Simulation summary

- SiH3 on CH3-covered, Si-terminated TaSi2(10-12) (CH3 coverage 7.9 nm⁻²), simulation cell of 1.53 nm² in the surface plane: rev-vdW-DF2 (remark: the surface itself rearranges; the layer has a lower arrangement that the search missed) d_min(Si–Ta), adsorbate Si to surface Ta 2.63 Å, shortest silicon-silicon bond from adsorbate to surface 2.64 Å, d_min(H–Ta), adsorbate H to surface Ta 1.91 Å, longest Si–H bond in the adsorbed species 1.67 Å